r2SCAN meta-GGA run on La2Ni7 (R-3m), (10-11) surface, ending in Ni over La, Ni and La finished: work function = 3.02 eV
r2SCAN meta-GGA run on HfNiCuSi2 (I-4m2), (103) surface, ending in Cu over Si finished: work function = 4.36 eV
r2SCAN meta-GGA run on hexagonal lanthanum platinum boride (LaPt2B) (P6222, No. 180), (0001) surface plane, half a plane of B termination above LaPt2 finished: work function = 3.47 eV
r2SCAN meta-GGA run on SrFe2P2 (I4/mmm), (101) surface, ending in P over Fe finished: work function = 4.59 eV
r2SCAN meta-GGA run on rock-salt HoSe (Fm-3m), (110) surface, ending in HoSe over HoSe finished: work function = 2.94 eV
r2SCAN meta-GGA run on orthorhombic Sc2NiIrAl4 intermetallic (Amm2, No. 38), (001) surface plane, Sc termination above 2 Al finished: work function = 3.10 eV
r2SCAN meta-GGA run on PdAu4 (C2/m), (001) surface, ending in Au over Au and Pd finished: work function = 5.09 eV
r2SCAN meta-GGA run on body-centered cubic Tl, (100) surface plane, half a plane of Tl termination above Tl finished: work function = 3.53 eV [measured: Tl (β, Im-3m): work function 3.78 eV (polycrystal, 533 K, photoemission)]
r2SCAN meta-GGA run on damiaoite (In2Pt), (110) surface plane, In2Pt termination above In2Pt finished: work function = 4.42 eV
r2SCAN meta-GGA run on tetragonal cerium ruthenium silicide (CeRu2Si2) (I4/mmm, No. 139), (001) surface plane, Si termination above 2 Ru finished: work function = 5.07 eV
r2SCAN meta-GGA run on tetragonal zirconium silicide (Zr2Si) (I4/mcm, No. 140), (100) surface plane, Zr termination above Si finished: work function = 2.72 eV
r2SCAN meta-GGA run on η-Fe3NNb3, (100) surface plane, half a plane of Nb termination above Nb finished: work function = 3.65 eV
r2SCAN meta-GGA run on monoclinic tantalum niobium oxide (Ta12NbO33) (C2, No. 5), (001) surface plane, O termination above Ta finished: work function = 6.31 eV
r2SCAN meta-GGA run on D019 InTi3 (P63/mmc, No. 194), (10-11) surface plane, TiIn termination above 2 Ti finished: work function = 4.07 eV
r2SCAN meta-GGA run on hexagonal yttrium nickel arsenide (Y2NiAs2) (P63/mmc, No. 194), (0001) surface plane, Y termination above As finished: work function = 3.89 eV
r2SCAN meta-GGA run on orthorhombic strontium palladium germanide (Sr2Pd2Ge) (Fdd2, No. 43), (100) surface plane, SrPd termination above SrPd and Ge finished: work function = 2.71 eV
r2SCAN meta-GGA run on hexagonal YMgIn intermetallic (P-62m, No. 189), (10-10) surface plane, Mg termination above In finished: work function = 3.95 eV
r2SCAN meta-GGA run on hexagonal CaPt5 intermetallic (P6/mmm, No. 191), (10-11) surface plane, half a plane of Pt termination above CaPt2 finished: work function = 4.56 eV
r2SCAN meta-GGA run on alpha-IrV (Cmmm, No. 65), (010) surface plane, half a plane of V termination above Ir finished: work function = 4.03 eV
r2SCAN meta-GGA run on Heusler Co2FeGe, (100) surface plane, 2 Co termination above FeGe finished: work function = 4.17 eV
r2SCAN meta-GGA run on shandite-type Pd3S2Tl2, (10-11) surface plane, S termination above Pd2Tl finished: work function = 5.37 eV
r2SCAN meta-GGA run on CaZn5 (P6/mmm), (10-11) surface, ending in half a plane of Zn over Zn and Zn finished: work function = 4.22 eV
r2SCAN meta-GGA run on orthorhombic zirconium gallium carbide (Zr6GaC4) (Cmcm, No. 63), (001) surface plane, Zr termination above C finished: work function = 3.19 eV
r2SCAN meta-GGA run on NiPd5 (P4/mmm), (103) surface, ending in NiPd5 over NiPd5 finished: work function = 5.03 eV